Simulation summary

- CH3CCH3* + O* → CH3CCH2* + OH* on W(110): rev-vdW-DF2 (remark: not checked against measurements) reaction energy with each species adsorbed separately 0.11 eV
- lone niobium atom on a free-standing one-layer 1T-ZrS2 membrane with one missing S atom in the top face: r2SCAN+rVV10 (remark: not checked against measurements) E_a for penetration of the sheet from above, from the landing site 1.52 eV, ΔE‡ for upward passage through the sheet, relative to the landing site on the lower face 2.27 eV
- α-quartz SiO2 (space group P3_221), Cu_i, net spin 1 μB at charge +2 and 0 μB at charge +1, in a metastable form at charge +1: r2SCAN meta-GGA mass-weighted structural difference ΔQ = (Σ m_i ΔR_i²)^½ between charge states +2 and +1 3.88 amu^½ Å, maximum displacement of any atom between the q = +2 and q = +1 geometries 0.41 Å
- amorphous HfO2 surface with an OH density of 6.7 nm⁻², reaction SiMe2(tBu)(NMe2) → SiMe2(tBu)* + NMe2* (with further changes of bonds; SiMe2(tBu)(NMe2) = (tert-butyl)(dimethylamino)dimethylsilane), 1.19 nm² cell, gas at 10 Pa: transition-state theory on ωB97M-V//r2SCAN+rVV10 (remark: r2SCAN+rVV10 missed its lab check on sticking probabilities; a lower path may exist; one patch of a glass that a learned potential made; other bonds change too; with estimated vibrations) log10 of the net rate per site in s⁻¹ at 150 °C, for this reaction in the absence of competing ones -16.5, log10 of the net rate per site in s⁻¹ at 250 °C, for this reaction in the absence of competing ones -14.2, log10 of the net rate per site in s⁻¹ at 350 °C, for this reaction in the absence of competing ones -12.6, log10 of the net rate per site in s⁻¹ at 450 °C, for this reaction in the absence of competing ones -11.4
- gas-phase ligand exchange Ir(acac)(CO)2 + Al(CH3)3 → Ir(CH3)(CO)2 + Al(acac)(CH3)2, acac: acetylacetonate: ωB97X-D3(BJ) length of the newly formed Ir–C bond in the first product 2.06 Å, Mayer's bond order for the new iridium-carbon bond in the first-listed product 0.90, Hirshfeld charge q(Ir) in the first product 0.12 e, Al-O bond length in the second product (bond formed by the reaction) 1.85 Å, second-product Mayer bond order for the newly created Al–O bond 1.34, charge on the aluminum centre in the second product by Hirshfeld partitioning 0.50 e
- wurtzite Al0.75Sc0.25N doped with 16.7% Ga on the cation sites, (0001) film at +3% biaxial strain, one quasi-random Al28Sc12Ga8N48 cell: r2SCAN+rVV10 effective coordination number of aluminum 4.0, d_mean(Al), bond length 1.924 Å, effective coordination number of gallium 4.0, d_mean(Ga), bond length 1.978 Å, effective coordination number of scandium 4.1, d_mean(Sc), bond length 2.108 Å
- 4H-SiC (space group P63mc), P on C's site next to interstitial H, 4H polytype, charge 0, Cs symmetry, local vibrational mode: the 2nd highest of 3: RPBE at r2SCAN's lattice harmonic frequency ω 1426 cm^-1
- non-crystalline In-Zn oxide of metal composition In:Zn = 5:1, H atom (neighbours In at 1.92 Å (which has 5 O), In at 1.92 Å (5 O), In at 2.10 Å (5 O); nearest O at 2.35 and 2.43 Å) at interstitial H (charge -1; as H on metal; nearest metals In at 1.9 Å, In at 1.9 Å, In at 2.1 Å, In at 3.0 Å and In at 3.2 Å): r2SCAN meta-GGA (remark: such values missed their lab check, which had only other elements; a learned potential made the glass; usually not the lowest form at this charge) ²H NMR quadrupolar coupling parameter C_Q -0.040 MHz, EFG asymmetry parameter η 0.41
- the reaction tmm* → CH2C(CH)CH2* + H* on Ru/Si-terminated CsCl-type RuSi(110), tmm: trimethylenemethane: optB88-vdW//rev-vdW-DF2 (remark: the same calculation in rev-vdW-DF2 missed its lab check) energy barrier for the surface reaction from the adsorbed initial state 1.22 eV
- SiO2 on Si0.75Ge0.25(110) strained to Si, O atom (bonded to 2 Si at 1.62 Å with an angle of 147°; 1.6 Å from the defect's centre; 1.9 Å into the amorphous SiO2 from the interface) at a Si dangling bond (backed by two O and one Si) (charge 0; spin moment 1 μB; 1.4 Å into the amorphous SiO2 from the interface) in a stack: r2SCAN ΔSCF on HSE06 geometries (remark: atoms' shifts narrowly missed their lab check; one small model of the interface; the mean of any spin-split line) O 1s XPS peak shift toward higher binding energy from the average position inside the amorphous SiO2 before the defect is introduced -0.81 eV
- amorphous Si3N4 (NH2: 4.3 nm⁻², NH: 4.3 nm⁻²), C atom (bonded to H, O and C, and to N of the surface) of intact adsorbed MeCHO, coverage 0.86 per nm²: r2SCAN ΔSCF on r2SCAN+rVV10 geometries (remark: its lab check passed, but had no case like this; one small patch, and a learned potential made the glass; the surface is metastable, as it has a lower form; at best metastable, as a reacted form is lower) BE(C 1s) relative to E_vac of the surface prior to adsorption (single-line experimental calibration) 291.09 eV
- aqueous oxidation of the Si-Si bond of Si(OH)3-SiH3 (a cluster model of silicon) by H2O2 with F⁻, 3 further explicit waters, etchant at 1 mol/L, its parts already together, multistep oxidation: DLPNO-CCSD(T)/CBS//B3LYP-D4 plus ωB97M-V/SMD solvation (remark: this method missed its lab check; the change with temperature is unreliable) log10 of the Eyring rate constant per bond (s⁻¹) at 80 °C and 1 M preassociated etchant 1.0